DFT results

CO2 [Pa-3], at 1.5 GPa | TASK (remark: doubtful) | hole mass (harmonic mean over directions): 4.721 m_e
lead(II) carbonate (PbCO3) [Pmmn] | HSE06 (remark: doubtful) | hole mass (harmonic mean over directions): 2.832 m_e